Calculated properties

ScZrSnC in #186 / r2SCAN+SOC / density of states within about 0.2 eV of the Fermi energy: 0.252 states/eV per atom